r2SCAN+rVV10 with HSE06 band edges gives P-4m2 Si3Ge(210) [diamond structure (310)] on P42/mnm TiO2(100) an E_v(Si3Ge) - E_v(TiO2) of 2.70 eV and an E_c(Si3Ge) - E_c(TiO2) of 0.15 eV. r2SCAN+rVV10 with HSE06 band edges predicts that a tetragonal CdSnAs2(110)/cubic FeSi(110) junction has an E_v(CdSnAs2) - E_v(FeSi) of -0.01 eV and an E_c(CdSnAs2) - E_c(FeSi) of -1.27 eV. r2SCAN+rVV10 predicts that a tetragonal InGaAs2(112) [zincblende (110)]/tetragonal AlInAs2(112) [zincblende (110)] junction, coincidence cell 2 (remark: not checked against measurements) has an E_v(InGaAs2) - E_v(AlInAs2) of 0.26 eV and an E_c(InGaAs2) - E_c(AlInAs2) of -0.64 eV. r2SCAN+rVV10 with HSE06 band edges predicts that an orthorhombic Ag5SbS4(110)/rhombohedral GeSb2Te4(0001) junction has an E_v(Ag5SbS4) - E_v(GeSb2Te4) of -1.33 eV. r2SCAN+rVV10 with HSE06 band edges predicts that an orthorhombic YBO3(100)/cubic CoSb3(110) junction has an E_v(YBO3) - E_v(CoSb3) of -3.67 eV and an E_c(YBO3) - E_c(CoSb3) of 2.65 eV. r2SCAN+rVV10 with HSE06 band edges predicts that a hexagonal Al5C3N(0001)/cubic GaSb(111)A junction has an E_v(Al5C3N) - E_v(GaSb) of -1.57 eV and an E_c(Al5C3N) - E_c(GaSb) of 0.12 eV. r2SCAN+rVV10 with HSE06 band edges predicts that an orthorhombic LiC(101)/cubic Ge(110) junction has an E_v(LiC) - E_v(Ge) of -2.93 eV and an E_c(LiC) - E_c(Ge) of 1.04 eV. r2SCAN+rVV10 with HSE06 band edges predicts that a rhombohedral RbSmS2(10-11)/tetragonal PrSF(001) junction (remark: 4f levels left out) has an E_v(RbSmS2) - E_v(PrSF) of 0.29 eV and an E_c(RbSmS2) - E_c(PrSF) of 1.30 eV. r2SCAN+rVV10 with HSE06 band edges gives a TiO2(100) [P42/mnm]/tetragonal Mg2NF(001) junction an E_v(TiO2) - E_v(Mg2NF) of -1.63 eV and an E_c(TiO2) - E_c(Mg2NF) of -1.92 eV. r2SCAN+rVV10 with HSE06 band edges predicts that an orthorhombic P2O5(100)/cubic NbFeSb(110) junction has an E_v(P2O5) - E_v(NbFeSb) of -6.07 eV and an E_c(P2O5) - E_c(NbFeSb) of 0.28 eV. r2SCAN+rVV10 with HSE06 band edges predicts that R3m InGaZnO4(11-20) on Pnma GeS(100) has an E_v(InGaZnO4) - E_v(GeS) of -2.01 eV and an E_c(InGaZnO4) - E_c(GeS) of -0.72 eV. r2SCAN+rVV10 with HSE06 band edges predicts that a 4H SiC(11-20)/orthorhombic MgSiN2(010) junction has an E_v(SiC) - E_v(MgSiN2) of 2.00 eV and an E_c(SiC) - E_c(MgSiN2) of -0.44 eV. r2SCAN+rVV10 with HSE06 band edges predicts that a rhombohedral Sr3P2O8(0001)/TiO2(101) [P42/mnm] junction has an E_v(Sr3P2O8) - E_v(TiO2) of 1.66 eV and an E_c(Sr3P2O8) - E_c(TiO2) of 5.82 eV. r2SCAN+rVV10 with HSE06 band edges predicts that a monoclinic HgCdO2(11-1)/monoclinic SrNb2O6(011) junction has an E_v(HgCdO2) - E_v(SrNb2O6) of 0.49 eV and an E_c(HgCdO2) - E_c(SrNb2O6) of -2.17 eV. r2SCAN+rVV10 with HSE06 band edges gives a cubic TaRuSb(100)/cubic SrTiO3(100) junction an E_v(TaRuSb) - E_v(SrTiO3) of 2.72 eV and an E_c(TaRuSb) - E_c(SrTiO3) of 0.64 eV. r2SCAN+rVV10 with HSE06 band edges gives I-42d ZnSnP2(110) on F-43m AlP(110) (remark: not checked against measurements) an E_v(ZnSnP2) - E_v(AlP) of 0.77 eV and an E_c(ZnSnP2) - E_c(AlP) of 0.22 eV. r2SCAN+rVV10 with HSE06 band edges predicts that a tetragonal CuInS2(110)/cubic CeO2(110) junction has an E_v(CuInS2) - E_v(CeO2) of 2.07 eV and an E_c(CuInS2) - E_c(CeO2) of -0.22 eV. r2SCAN+rVV10 with HSE06 band edges gives a monoclinic AlNbO4(110)/cubic GaSb(110) junction an E_v(AlNbO4) - E_v(GaSb) of -3.94 eV and an E_c(AlNbO4) - E_c(GaSb) of 0.56 eV. r2SCAN+rVV10 with HSE06 band edges predicts that Fm-3m K2SiF6(111) on Fm-3m KI(110) has an E_v(K2SiF6) - E_v(KI) of -4.40 eV and an E_c(K2SiF6) - E_c(KI) of 1.09 eV. r2SCAN+rVV10 with HSE06 band edges predicts that a cubic CaF2(111)/tetragonal Ca2ZnN2(110) junction has an E_v(CaF2) - E_v(Ca2ZnN2) of -5.61 eV and an E_c(CaF2) - E_c(Ca2ZnN2) of 2.28 eV. HSE06 predicts that F-43m CuBr(110) on F-43m AlAs(110) (remark: not checked against measurements) has an E_v(CuBr) - E_v(AlAs) of -0.31 eV and an E_c(CuBr) - E_c(AlAs) of -0.11 eV. r2SCAN+rVV10 with HSE06 band edges gives I4/mmm CaO2(001) on Fm-3m GeTe(100) an E_v(CaO2) - E_v(GeTe) of -2.06 eV and an E_c(CaO2) - E_c(GeTe) of 2.77 eV. r2SCAN+rVV10 with HSE06 band edges predicts that a cubic PbSe(111)/rhombohedral NaHoS2(0001) junction (remark: 4f levels left out) has an E_v(PbSe) - E_v(NaHoS2) of 1.41 eV. r2SCAN+rVV10 with HSE06 band edges gives Pnnm PtO2(100) on Pm-3m CsPbCl3(110) an E_v(PtO2) - E_v(CsPbCl3) of -1.21 eV.